Relaxed structures from a DFT study of I on Se's site in Ge4Se3S (P-1)

They can include metastable forms and reference structures, such as a clean host or a free molecule. Learned potentials proposed many of the starting structures, and made any amorphous part.

A periodic cell (Ge32IS8Se23, charge +1), relaxed in HSE06:
64
Lattice="-11.7588 0.0165 -0.0215 3.5389 -2.9523 -10.8487 -3.7098 -11.5476 0.0072" pbc="T T T"
Ge -0.272 -13.222 -10.055
Ge -5.877 -13.414 -9.584
Ge -6.959 -7.671 -9.576
Ge -9.321 -10.588 -9.469
Ge -1.09 -7.633 -9.535
Ge -3.441 -10.538 -9.443
Ge -4.5 -4.813 -9.444
Ge 1.35 -4.783 -9.444
Se -8.366 -13.819 -9.25
Se -7.031 -5.146 -9.258
Se -2.599 -13.792 -9.233
Se -5.953 -10.881 -9.248
Se -0.112 -10.823 -9.242
Se -9.449 -8.07 -9.233
Se -3.584 -8.01 -9.224
Se -1.161 -5.107 -9.197
S -8.785 -10.952 -7.088
S -3.025 -10.878 -7.057
Se -6.534 -7.964 -7.054
S -9.922 -5.218 -7.099
S -4.075 -5.142 -7.067
Se -1.793 -2.182 -7.051
Se -0.681 -7.98 -7.023
I -7.619 -2.232 -7.043
Ge -8.516 -13.315 -6.753
Ge -6.43 -10.506 -6.763
Ge -7.549 -5.047 -6.774
Ge -2.986 -13.269 -6.699
Ge -0.648 -10.503 -6.728
Ge -9.921 -7.615 -6.74
Ge -4.016 -7.545 -6.729
Ge -1.706 -4.733 -6.717
Ge -10.227 -9.755 -4.11
Ge -4.328 -9.754 -4.116
Ge -7.906 -6.947 -4.1
Ge -2.031 -6.921 -4.12
Ge -11.299 -3.957 -4.128
Ge -5.438 -3.97 -4.11
Ge -8.985 -1.163 -4.088
Ge -3.111 -1.163 -4.106
Se -10.177 -12.284 -3.796
Se -4.293 -12.283 -3.832
S -7.85 -9.35 -3.755
S -1.972 -9.347 -3.783
Se -11.272 -6.495 -3.838
Se -5.388 -6.522 -3.802
S -8.932 -3.567 -3.752
S -3.056 -3.564 -3.771
Se -10.779 -9.356 -1.627
Se -4.917 -9.33 -1.58
Se -8.354 -6.467 -1.626
Se -2.467 -6.452 -1.626
Se -11.846 -3.581 -1.645
Se -5.961 -3.597 -1.63
Se -9.434 -0.675 -1.617
Se -3.548 -0.689 -1.627
Ge -13.28 -9.691 -1.449
Ge -7.459 -9.713 -1.386
Ge -8.479 -3.934 -1.393
Ge -2.606 -3.923 -1.402
Ge -10.853 -6.825 -1.333
Ge -4.963 -6.768 -1.295
Ge -6.045 -1.076 -1.313
Ge -0.164 -1.09 -1.348

A periodic cell (Ge32IS8Se23, charge -1), relaxed in HSE06:
64
Lattice="-11.7588 0.0165 -0.0215 3.5389 -2.9523 -10.8487 -3.7098 -11.5476 0.0072" pbc="T T T"
Ge -0.256 -13.219 -9.905
Ge -5.934 -13.392 -9.702
Ge -1.117 -7.711 -9.505
Ge -6.976 -7.571 -9.545
Ge -4.504 -4.734 -9.448
Se -0.25 -10.771 -9.257
Ge -3.58 -10.566 -9.328
Ge -9.445 -10.442 -9.344
Se -9.524 -7.874 -9.329
Se -7.014 -5.027 -9.287
Ge 1.448 -4.825 -9.336
Se -2.617 -13.77 -9.231
Se -1.096 -5.185 -9.184
Se -8.338 -13.807 -9.093
Se -6.107 -10.936 -9.085
Se -3.629 -8.031 -9.116
Se -1.667 -2.37 -7.15
S -3.031 -10.937 -6.995
S -9.281 -10.426 -7.005
Se -0.632 -8.034 -7.002
Se -6.668 -7.783 -7.023
S -9.885 -5.162 -7.049
S -3.959 -5.159 -6.988
I -7.593 -2.119 -7.026
Ge -9.814 -7.791 -6.778
Ge -7.516 -5.059 -6.786
Ge -2.805 -13.307 -6.716
Ge -0.621 -10.546 -6.727
Ge -1.521 -4.864 -6.707
Ge -7.788 -13.269 -6.607
Ge -6.959 -10.817 -6.636
Ge -4.186 -7.588 -6.619
Ge -4.982 -3.815 -5.085
Ge -4.42 -9.673 -4.059
Ge -7.867 -6.972 -4.085
Ge -2.067 -6.909 -4.072
Ge -11.294 -3.945 -4.097
Ge -8.937 -1.201 -4.08
Ge -10.284 -9.785 -4.048
Ge -2.969 -1.217 -3.987
Se -5.392 -6.647 -3.867
S -2.853 -3.593 -3.875
Se -4.237 -12.255 -3.762
Se -11.31 -6.486 -3.788
Se -10.152 -12.297 -3.746
S -7.918 -9.388 -3.714
S -2.039 -9.317 -3.744
S -8.936 -3.576 -3.701
Se -5.94 -3.621 -1.733
Se -10.836 -9.333 -1.558
Se -8.359 -6.48 -1.591
Se -2.538 -6.477 -1.595
Se -11.874 -3.581 -1.619
Se -9.421 -0.659 -1.592
Se -3.533 -0.747 -1.567
Se -4.954 -9.366 -1.519
Ge -2.67 -3.96 -1.456
Ge -7.477 -9.752 -1.361
Ge -13.34 -9.685 -1.412
Ge -5.074 -6.767 -1.394
Ge -10.87 -6.782 -1.294
Ge -8.37 -3.931 -1.337
Ge -6.04 -1.207 -1.265
Ge -0.154 -1.087 -1.291

A periodic cell (Ge32IS8Se23, charge +1), relaxed in DD-RSH-CAM:
64
Lattice="-11.7588 0.0165 -0.0215 3.5389 -2.9523 -10.8487 -3.7098 -11.5476 0.0072" pbc="T T T"
Ge -0.272 -13.224 -10.069
Ge -5.878 -13.416 -9.596
Ge -6.961 -7.67 -9.587
Ge -9.319 -10.592 -9.47
Ge -1.09 -7.634 -9.545
Ge -3.439 -10.541 -9.446
Ge -4.497 -4.817 -9.447
Ge 1.354 -4.785 -9.446
Se -8.37 -13.82 -9.25
Se -7.031 -5.143 -9.26
Se -2.6 -13.792 -9.231
Se -5.955 -10.88 -9.25
Se -0.112 -10.823 -9.241
Se -9.452 -8.07 -9.231
Se -3.587 -8.01 -9.223
Se -1.162 -5.106 -9.198
S -8.785 -10.952 -7.082
S -3.025 -10.876 -7.052
Se -6.538 -7.96 -7.054
S -9.921 -5.216 -7.093
S -4.076 -5.141 -7.061
Se -1.798 -2.178 -7.05
Se -0.684 -7.975 -7.022
I -7.624 -2.228 -7.043
Ge -6.43 -10.506 -6.755
Ge -7.546 -5.049 -6.765
Ge -8.513 -13.316 -6.742
Ge -2.988 -13.267 -6.686
Ge -0.647 -10.502 -6.717
Ge -9.921 -7.614 -6.728
Ge -4.016 -7.544 -6.718
Ge -1.707 -4.733 -6.708
Ge -10.228 -9.755 -4.12
Ge -4.329 -9.753 -4.131
Ge -7.906 -6.949 -4.111
Ge -2.031 -6.923 -4.132
Ge -11.298 -3.957 -4.138
Ge -5.437 -3.97 -4.12
Ge -8.986 -1.164 -4.097
Ge -3.111 -1.166 -4.116
Se -10.174 -12.286 -3.795
Se -4.29 -12.285 -3.832
S -7.85 -9.352 -3.761
S -1.972 -9.348 -3.789
Se -11.268 -6.498 -3.838
Se -5.385 -6.525 -3.802
S -8.931 -3.568 -3.755
S -3.054 -3.566 -3.776
Se -10.778 -9.357 -1.627
Se -4.917 -9.329 -1.585
Se -8.351 -6.467 -1.627
Se -2.464 -6.452 -1.628
Se -11.845 -3.583 -1.644
Se -5.96 -3.599 -1.629
Se -9.431 -0.675 -1.617
Se -3.544 -0.688 -1.628
Ge -13.284 -9.688 -1.446
Ge -7.462 -9.71 -1.382
Ge -8.481 -3.931 -1.388
Ge -2.609 -3.919 -1.398
Ge -10.852 -6.824 -1.321
Ge -4.963 -6.766 -1.284
Ge -6.043 -1.075 -1.302
Ge -0.163 -1.089 -1.338

A periodic cell (Ge32IS8Se23, charge -1), relaxed in DD-RSH-CAM:
64
Lattice="-11.7588 0.0165 -0.0215 3.5389 -2.9523 -10.8487 -3.7098 -11.5476 0.0072" pbc="T T T"
Ge -0.26 -13.219 -9.926
Ge -5.938 -13.389 -9.717
Ge -6.978 -7.569 -9.559
Ge -1.116 -7.71 -9.515
Ge -4.501 -4.736 -9.459
Se -0.25 -10.77 -9.255
Ge -3.574 -10.57 -9.33
Ge -9.443 -10.442 -9.344
Se -9.528 -7.872 -9.328
Se -7.015 -5.025 -9.289
Ge 1.452 -4.828 -9.335
Se -2.62 -13.772 -9.23
Se -1.096 -5.182 -9.187
Se -8.345 -13.806 -9.103
Se -6.105 -10.928 -9.087
Se -3.629 -8.03 -9.115
Se -1.671 -2.365 -7.152
S -3.029 -10.935 -6.99
S -9.281 -10.424 -6.998
Se -0.634 -8.029 -7.002
Se -6.672 -7.785 -7.024
S -9.885 -5.165 -7.041
S -3.958 -5.159 -6.986
I -7.593 -2.117 -7.023
Ge -9.811 -7.791 -6.767
Ge -7.513 -5.065 -6.778
Ge -2.804 -13.307 -6.705
Ge -0.621 -10.544 -6.715
Ge -1.517 -4.863 -6.698
Ge -7.797 -13.266 -6.606
Ge -6.952 -10.8 -6.632
Ge -4.183 -7.587 -6.608
Ge -4.993 -3.833 -5.077
Ge -10.284 -9.784 -4.056
Ge -4.422 -9.67 -4.076
Ge -7.868 -6.969 -4.095
Ge -2.066 -6.912 -4.083
Ge -11.295 -3.947 -4.106
Ge -8.937 -1.204 -4.091
Ge -2.969 -1.226 -3.995
Se -5.386 -6.648 -3.864
S -2.856 -3.602 -3.872
Se -4.235 -12.256 -3.762
S -2.04 -9.319 -3.751
Se -11.307 -6.489 -3.785
Se -10.149 -12.299 -3.745
S -7.917 -9.384 -3.72
S -8.936 -3.579 -3.703
Se -5.938 -3.624 -1.73
Se -10.837 -9.333 -1.556
Se -8.357 -6.48 -1.59
Se -2.535 -6.482 -1.595
Se -11.874 -3.583 -1.618
Se -9.418 -0.659 -1.595
Se -3.53 -0.745 -1.568
Se -4.954 -9.364 -1.523
Ge -13.345 -9.683 -1.412
Ge -7.48 -9.745 -1.357
Ge -5.072 -6.765 -1.381
Ge -2.673 -3.962 -1.447
Ge -10.871 -6.78 -1.282
Ge -8.373 -3.931 -1.333
Ge -6.037 -1.205 -1.255
Ge -0.152 -1.087 -1.281
